Calculated properties

1. gaseous CHF3, name: trifluoromethane: binary-encounter-Bethe (BEB) theory on G0W0 levels//ωB97X-D3(BJ) (remark: not checked against measurements) total ionisation cross section σ_ion for 20 eV electrons 0.521 Å², total ionisation cross section σ_ion for 30 eV electrons 2.12 Å², total ionisation cross section σ_ion for 50 eV electrons 4.03 Å², total ionisation cross section σ_ion for 70 eV electrons 4.89 Å², total ionisation cross section σ_ion for 100 eV electrons 5.33 Å², total ionisation cross section σ_ion for 200 eV electrons 4.98 Å²
2. gaseous PF5, name: phosphorus pentafluoride: binary-encounter-Bethe (BEB) theory on G0W0 levels//ωB97X-D3(BJ) (remark: not checked against measurements) total ionisation cross section σ_ion for 20 eV electrons 0.570 Å², total ionisation cross section σ_ion for 30 eV electrons 2.89 Å², total ionisation cross section σ_ion for 50 eV electrons 5.71 Å², total ionisation cross section σ_ion for 70 eV electrons 7.03 Å², total ionisation cross section σ_ion for 100 eV electrons 7.74 Å², total ionisation cross section σ_ion for 200 eV electrons 7.31 Å²